compound & space group & case & theory & remark & result \\
\hline
OH-terminated amorphous SiO$_2$ (4.1 OH nm⁻²) & - & surface O atom (bonded to Si, and to Al of the adsorbate; 0.5 Å below the adsorbate-free surface's top heavy atom; one of 2 alike) beside the adsorbed product of the step O-H* + O-AlMe(OiPr)* → (O)2Al(OiPr)* + CH4 (earlier: AlMe2(OiPr) monomer binds at O-H and loses Me as CH4), coverage 0.69 per nm² & r2SCAN+rVV10 & one small patch, and a learned potential made the glass; the surface is metastable, as it has a lower form; the product may have lower forms & interatomic distance between bonded O and Si atoms 1.59 Å; r(O_surf–Al_ads) 1.75 Å \\
Si & Fd$\bar{3}$m & (111) cleavage through a layer of substitutional Ga on Si sites, 1.95 Ga per nm² or 1 per 4 primitive cells of the plane, neutral cell, cut between atomic planes 2.36 Å apart & r2SCAN & - & cohesive stress at a rigid separation of 2.2 Å 2.46 GPa \\
splitting of the Ge-Ge bond by HF under aqueous conditions in the Ge(GeH$_3$)$_3$-GeH$_3$ cluster representing germanium & - & 3 further explicit waters, etchant at 1 mol/L, direct path with no adduct & ωB97M-V/SMD//B3LYP-D4 & this method missed its lab check; ωB97M-V's barriers for Ge and SiGe are far above those from measured etch rates & gas-phase electronic energy term in the Gibbs free energy barrier ΔG‡ at 25 °C 161.9 kJ/mol; implicit solvation contribution to the free energy barrier at 25 °C -32.8 kJ/mol; ZPE contribution to ΔG‡ at 25 °C -6.1 kJ/mol; thermal enthalpy term ΔH‡_therm of the Gibbs energy of activation at 25 °C 1.3 kJ/mol; entropy correction (-TΔS) to the Gibbs activation energy at 25 °C 50.9 kJ/mol \\
isolated MgO(210) slab of 16 cation planes built from the B1 (Fm-3m) phase & - & 2×1 cell, with 2 HF taken up on each face per 39 Å² cell & one-shot HSE06 on r2SCAN+rVV10 orbitals and geometries & not checked against measurements & specific surface energy (mean of both faces, relative to the crystal and free HF at 0 K) -0.35 J/m²; energy relative to the bulk rock salt (Fm-3m) phase and free HF at 0 K -54.2 meV per cation; total-energy change on adsorption per HF added to the pristine slab (negative if stabilizing) -2.560 eV \\
CF* on Co(0001) & - & - & rev-vdW-DF2 & - & minimum adsorbate–surface C–Co distance 1.86 Å; intramolecular C–F bond length of the adsorbed species 1.33 Å \\
Si vacancy on the Si/Ta-terminated (11$\bar{2}$0) surface of C40 TaSi$_2$ & - & ideal cut, lowest-energy termination & r2SCAN + transition-state theory with r2SCAN vibrations & this method missed its lab check on pure metals' adatoms; its lowest form is Si vacancy plus Si on Ta's site plus Ta on Si's site; this ideal face wouldn't be stable in equilibrium & log10 of the defect diffusion coefficient in cm²/s at 300 °C perpendicular to [001] -16.3; log10 of the surface diffusion coefficient for mass transport times layer thickness, δD_s in cm³/s, at 100 °C across [001] for the stoichiometric crystal -47.4; log10 of the surface diffusion coefficient for mass transport times layer thickness, δD_s in cm³/s, at 300 °C across [001] for the stoichiometric crystal -33.9; log10 of the surface diffusion coefficient for mass transport times layer thickness, δD_s in cm³/s, at 400 °C across [001] for the stoichiometric crystal -30.1 \\
monoclinic ZrO$_2$ & - & nearest-neighbor Ta$_{\mathrm{Zr}}$–H$_{\mathrm{i}}$ pair, charge 0, C1 symmetry, atom: the defect's H, with 1 Ta, 2 O and 1 Zr as neighbours & r2SCAN & - & largest wavenumber from the one-atom partial Hessian (rest of the lattice frozen) 1874 cm-1; single-atom vibrational frequency along the axis of intermediate stiffness with all other atoms frozen 1231 cm-1; Einstein wavenumber along the softest principal axis (all other atoms fixed) 970 cm-1 \\
AlOs & Pm$\bar{3}$m & H$_{\mathrm{i}}$, most stable site, H next to 2 Os and 2 Al, H taken from H2 gas & RPBE on rescaled r2SCAN geometries & not checked against measurements & solution energy E$_{sol}$ excluding zero-point energy 0.72 eV; solution energy including r2SCAN zero-point energy 0.83 eV \\
parallel bilayer of SnS2 on H-MoTe2 sliding from AbA BcA to AbA CaB stacking & - & sites lettered from the bottom, anions in capitals, strained to a common lattice & rev-vdW-DF2 & not checked against measurements; rough, as the gap is nearly or fully closed & Δ(V$_{vac}$,top − V$_{vac}$,bottom) 84.1 mV; switchable 2D polarization (half the absolute change in out-of-plane dipole moment per unit area) 0.372 pC/m \\
gas-phase reaction InCl2(NHiPr) → InHCl2 + HN=CMe2 & - & - & transition-state theory on PBE0-D3(BJ) & not checked against measurements & log10 k∞ (s⁻¹) at 200 °C -1.9; log10 k∞ (s⁻¹) at 300 °C 0.7; log10 k∞ (s⁻¹) at 400 °C 2.6 \\
InGaZnO$_4$ (amorphous, quench rate = 3 K/ps) & - & In atom (bonded to 6 O at 2.07 to 2.29 Å), defect-free, quenched sample 3 & HSE06 on r2SCAN geometries & such values missed their lab check, which had only other elements; a learned potential made the glass & QCC C_Q for In-115 211 MHz \\
the reaction CC(O)C(O)O* → CCO* + CO2* on Cu(111) & - & - & rev-vdW-DF2 & not checked against measurements & reaction energy with each species adsorbed separately -1.55 eV \\
free pair of neutral calcium and cadmium atoms & - & lowest electronic state found, classical scattering by the repulsive part of the potential, by centre-of-mass energy & scalar-relativistic ωB97M-V & not checked against measurements & transport cross-section σ$_{tr}$ at E = 100 eV 4.35 Å²; transport cross-section σ$_{tr}$ at E = 300 eV 2.58 Å²; transport cross-section σ$_{tr}$ at E = 1000 eV 1.38 Å²; transport cross-section σ$_{tr}$ at E = 3000 eV 0.692 Å² \\
zinc blende phase of AlN with 2.08% of the cations and 2.08% of the N atoms removed to form compensating vacancies & - & stress-free, Al47N47 cell & HSE06 on r2SCAN+rVV10 geometries & not checked against measurements & ΔE$_v$ relative to wurtzite (anion alignment) 0.30 eV; E$_{CBM}$ − E$_{CBM}$(wurtzite), aligned at the anions -0.67 eV \\
hydroxylated m-HfO$_2$($\bar{1}$11) (2.3 terminal OH/nm², 2.3 bridging OH/nm²) & - & (dimethylamino)trimethylsilane adsorbed, 1.31 nm² cell & optB88-vdW//r2SCAN+rVV10 & not checked against measurements & adsorption energy of the intact molecule, negative when bound -1.22 eV \\
HfO$_2$/SiO$_2$ on s-Si$_{0.5}$Ge$_{0.5}$(001) (pseudomorphic to Si) & - & Si atom (bonded to 4 Si at 2.34 to 2.37 Å; 1.9 Å into the Si0.5Ge0.5 from the Si0.5Ge0.5/SiO2 interface at the channel's upper face) in a stack & PBEsol ΔSCF on HSE06 geometries & atoms' shifts narrowly missed their lab check; one small model of the interface; the alloy is an ordered stand-in; the frozen core made Si's shifts 12% too large in test molecules & Si 2p XPS peak shift toward higher binding energy from the average position inside the Si$_{0.5}$Ge$_{0.5}$ -0.15 eV; silicon 2p binding energy shift excluding final-state effects, measured from the average line inside the Si$_{0.5}$Ge$_{0.5}$ -0.33 eV; final-state screening component of the Si 2p XPS shift from the mean line in the bulk-like region of the Si$_{0.5}$Ge$_{0.5}$ 0.18 eV \\
reaction [Ga(C$_3$H$_4$N$_2$)(H$_2$O)$_5$]³⁺ ⇌ [Ga(C$_3$H$_4$N$_2$)(OH)(H$_2$O)$_4$]²⁺ + H⁺ in aqueous solution & - & ligand, in any protonation state: imidazole & r2SCAN-D4/SMD//B3LYP-D4 with no outer waters and a literature proton hydration energy & the same calculation in ωB97M-V/SMD missed its lab check; the method's mean absolute error on like measurements is 4.0 log units & dissociation constant (pKa, 25 °C) -2.7 \\
transition state of the gas-phase protolysis Ru(EtCp)(dmpd) + HCl → Ru(dmpd)Cl + EtCpH & - & singlet path; EtCpH: 1-ethylcyclopentadiene, dmpd: 2,4-dimethylpentadienyl & ωB97X-D3(BJ) & - & imaginary frequency magnitude 237 cm-1; sum of Hirshfeld atomic charges Σq over the fragment from reactant 1 0.50 e \\
H2 adsorbed on Ru(0001) & - & - & r2SCAN+rVV10//rev-vdW-DF2 & the same calculation in rev-vdW-DF2 missed its lab check & adsorption energy (negative values indicate binding) -0.69 eV \\
Si3≡Si• dangling bond near the HfO$_2$/Si(001) interface & - & 0.6 Å into the Si from interface 1, the upper (001) face of Si against HfO2, Fermi level at the VBM of Si, against H2 molecules & HSE06 & one site in one model; a nearby site is lower; a lower state of another sort isn't counted; not checked against measurements & ΔE$_f$ (q = +1) from the H-terminated site 0.97 eV \\
anatase TiO$_2$ & - & Fe$_{\mathrm{Ti}}$, charge 0, spin 2, about D2d symmetry, nucleus: Ti with 6 O at 1.89 to 2.01 Å, 3.78 Å from the atom with the most spin, mean of 4 alike & r2SCAN on HSE06 geometries & - & N↑ − N↓ in the atom's Voronoi cell 0.020 electrons \\
aqueous-phase [Al(C$_6$H$_{13}$NO$_4$)(OH)(H$_2$O)$_4$]2+ & - & octahedral, singlet, ligand bound by 1 carboxyl O, protonated at alcohol O ×2 and amine N; ligand, in any protonation state: bicinate & B3LYP-D4/C-PCM with no outer waters & - & maximum harmonic frequency ω$_{max}$ 3814 cm-1 \\
α-As$_2$Se$_3$ & - & Mg$_{\mathrm{As}}$, on the 4e site with 3 Se neighbours at a mean 2.42 Å, in the growth that favours it most, with chemical potentials relative to the elements of -2.88 eV for Mg and -0.24 eV for As & r2SCAN+rVV10 with HSE06 band edges & not checked against measurements & formation energy E$_f$ of the defect with charge +3 for a Fermi level at the top of the valence band 0.76 eV; formation energy E$_f$ of the defect with charge +2 for a Fermi level at the top of the valence band 0.99 eV; formation energy E$_f$ of the defect with charge +1 for a Fermi level at the top of the valence band 0.99 eV; formation energy E$_f$ of the defect with charge -1 for a Fermi level at the top of the valence band 2.08 eV; formation energy for E$_F$ in the middle of the band gap 1.08 eV \\
the gas-phase dissociative electron attachment e⁻ + IrO4 → IrO3 + O⁻ & - & - & B2GP-PLYP-D3(BJ)//ωB97X-D3(BJ) & not checked against measurements; the double hybrid and the other functionals disagree; spin-contaminated & E$_{th}$ (thermochemical, 0 K) 2.40 eV \\
amorphous Ga-Zn-O with Ga:Zn = 1:5 & - & Zn atom (neighbours O at 1.96, 2.03 and 2.08 Å; H at 1.68 Å; nearest metal Zn at 2.81 Å; 1.68 Å from the defect) at an O vacancy holding two H (charge +2; as one H on metal and a hydroxyl; the missing O was bonded to 4 Zn; nearest metals Zn at 2.1 Å, Zn at 2.2 Å, Zn at 2.3 Å, Zn at 2.8 Å and Zn at 3.7 Å) & r2SCAN ΔSCF & not checked against measurements; a learned potential made the glass; without the cell's charged background, about 0.2 eV higher per unit of positive charge & core-electron binding energy shift ΔCEBE of Zn 2p from the Zn mean in the defect-free film 0.63 eV \\
cyclic fragment cyclo[CCHCH$_2$CHCHCHCHCH] on the Si-terminated IrSi(011) slab (cell axes b < a < c) & - & - & RPBE//rev-vdW-DF2 & the same calculation in rev-vdW-DF2 missed its lab check & energy of formation from CH$_4$(g) and H$_2$(g) 11.18 eV \\
TiN(100) (clean surface) & - & reaction [C2H3O2]* + MoCp2H2 → H* + [C2H3O2]MoH(C5H5)2* (MoCp2H2 = bis(cyclopentadienyl)dihydridomolybdenum) at a full inhibitor layer of acetic acid (bound by AcOH → C2H3O2* + ½ H2; 5.6 per nm²), less one molecule per cell,, 1.78 nm² cell & r2SCAN+rVV10 & not checked against measurements; a spectator ligand has slipped on or left its metal & reaction energy to the adsorbed products, relative to the separated reactants 1.46 eV \\
the reaction TiCl4* + H* → TiCl3* + HCl* on Al-terminated γ-TiAl(110) & - & - & rev-vdW-DF2 & - & d$_{TS}$(Ti-Cl), breaking bond 4.07 Å; chlorine-hydrogen distance in the activated complex (bond being formed) 1.47 Å; ν$_{imag}$ of the transition state (magnitude, slab frozen) 275 cm-1; q$_{Bader}$(ads) at the TS -1.47 e; zero-point energy contribution to the forward activation barrier -0.11 eV \\
CuAl & C2/m & Al on Cu's site paired with one Cu vacancy, cell with β = 125° & r2SCAN + transition-state theory with r2SCAN vibrations & this method missed its lab check on diffusion in compounds; a lower path may exist; the path runs obliquely to this direction & log10(D$_{defect}$,c / cm² s⁻¹) at 300 °C -16.1 \\
amorphous In-Zn-O with In:Zn = 1:2 & - & O atom (neighbours Zn at 2.08 Å (which has 5 O), Zn at 2.09 Å (4 O), In at 2.12 Å (5 O), In at 2.12 Å (6 O); 2.42 Å from the defect) at interstitial H (charge 0; as H on metal; nearest metals Zn at 1.8 Å, Zn at 1.8 Å, Zn at 1.9 Å, Zn at 2.8 Å and In at 3.2 Å) & r2SCAN & a learned potential made the glass; this form is never the stable one in HSE06 & isotropic ¹⁷O hyperfine constant a$_{iso}$ -30.4 MHz; principal ¹⁷O HFCC (smallest in magnitude) -16.3 MHz; principal ¹⁷O hyperfine coupling constant of intermediate magnitude -16.4 MHz; ¹⁷O hyperfine principal value (largest in magnitude) -58.6 MHz \\
Mo(110)-(2×1)-O (θ = 1/2, 3-fold hollow sites) & - & O atom (bonded to H and C; donating an H bond to O) of intact adsorbed HCOOH, coverage 0.89 per nm² & RPBE ΔSCF on r2SCAN+rVV10 geometries & at best metastable, as a reacted form is lower & O 1s binding energy (referenced to the Fermi level, calibrated to one measured line) 533.19 eV \\
Hacac adsorbed on Si-terminated PtSi(011) (axes b < a < c) & - & Hacac: acetylacetone (enol) & rev-vdW-DF2 & - & change in zero-point energy upon adsorption 0.03 eV; adsorbate net charge from Bader charge analysis -1.25 e; ΔΦ upon adsorption (1 adsorbate per 1.58 nm²) -0.26 eV; highest-frequency harmonic mode of the adsorbate 3582 cm-1 \\